DFT results

At the DFT (r2SCAN) level, ordered Ga₀.₅Al₀.₅SiCN in Pm shows an energy of formation of -0.66 eV/atom.
According to DFT (r2SCAN), AgBa₃FO₆W in P2₁ has an energy of formation of -2.71 eV/atom.
At the DFT (r2SCAN) level, MgNb₂O₁₀Pb₂ in P2₁ shows an energy of formation of -2.14 eV/atom.
At the DFT (r2SCAN) level, Ba₄IrO₇ in P1̄ shows an energy of formation of -2.30 eV/atom.
According to DFT (r2SCAN), HZr₄ in P3m1 has an energy of formation of -0.11 eV/atom.
At the r2SCAN+rVV10 level, La₂SSb in R3̄m shows an energy of formation of -1.95 eV/atom.
At the HSEsol level, Ag₈Bi₇Br₄₈Cs₁₆Ir in I4/m shows an energy of formation of -1.22 eV/atom.
According to DFT (r2SCAN), Ba₂O₈TiZr₂ in Cm has an energy of formation of -3.50 eV/atom.
At the DFT (r2SCAN) level, KMo6S12 in P-1 shows an energy of formation of -0.92 eV/atom.
At the hybrid DFT (HSE06) level, ZrIrAl in P-62m shows an energy of formation of -1.07 eV/atom.
At the DFT (r2SCAN) level, TiAl3-type Ga₃Ta shows an energy of formation of -0.20 eV/atom.
At the r2SCAN+rVV10 level, H₆N₄O₁₃ in P1 shows an energy of formation of -0.56 eV/atom.
At the DFT (r2SCAN) level, CaMgGe2O6 in C2/c shows an energy of formation of -2.46 eV/atom.
At the DFT (r2SCAN) level, Hf₄N₄Sn₃Zr₂ in P6̄m2 (spin-paired calculation) shows an energy of formation of -1.24 eV/atom.
According to r2SCAN0, Bi₂Ca₃O₉Rb₂ in R32 has an energy of formation of -1.96 eV/atom.
At the r2SCAN+U level, Mo₂O₇Y₂ in I4₁/a shows an energy of formation of -2.96 eV/atom.
At the hybrid DFT (HSE06) level, Al₃LaO₆ in C2/c shows an energy of formation of -3.21 eV/atom.
According to r2SCAN+rVV10, C8P4N12S8 in P-1 has an energy of formation of 0.07 eV/atom.
At the r2SCAN+rVV10 level, TlW3Te3 in P63/m shows an energy of formation of -0.14 eV/atom.
At the r2SCAN+U level, BaCu₃KO₆ in Immm shows an energy of formation of -1.28 eV/atom.
As measured, HgSe (cubic, F-43m) has a formation enthalpy of -59 kJ/mol, or -0.306 eV/atom. According to r2SCAN+rVV10, cinnabar-type mercury selenide has an energy of formation of -0.25 eV/atom.
Experimentally, Th3N4 (R-3m) has a formation enthalpy of -309 kcal/mol (298 K). According to DFT (r2SCAN), thorium(IV) nitride (Th₃N₄) in R3̄m has an energy of formation of -1.84 eV/atom.
At the DFT (r2SCAN) level, Ti3Mo4PtB8 in Pmmm shows an energy of formation of -0.78 eV/atom.
According to r2SCAN+rVV10, Cs₂N₂O₂Sc₃ in P3̄m1 has an energy of formation of -2.27 eV/atom.